## Ti6Al2O in Fm-3m
r2SCAN results
volumetric mass density: 4.40 g/cm^3
energy relative to the most stable decomposition products: 17 meV per atom
E<sub>coh</sub> per atom: 5.14 eV per atom

## orthorhombic tungsten phosphide
HSE06 results
volumetric mass density: 12.45 g/cm^3
experiment: density 12.3 g/cm³ (MnP-type)